crystal  system  method  remark  ⁴⁷Ti QCC [MHz]
rutile TiO2  point defect H_i, charge 0, spin 1/2, about C1 symmetry, nucleus: Ti with 6 O at 1.90 to 2.01 Å, 3.56 Å from the atom with the most spin  DD-PBE0 on HSE06 geometries  not checked against measurements  -15.2